GGA-PBEsol predicts that CaAuZnP2 (P3m1) (wavelength: 633, thickness: 10) has a lowest plasma energy ħω_p over all polarisations of 2.63 eV, a spectral reflectance at 633 nm of 30 %, a localized surface plasmon resonance quality factor −ε_1/ε_2 at 633 nm of 0.00, a lightness L* of 64, a colour coordinate a* of -2 and a b* component in CIE L*a*b* color space of -3.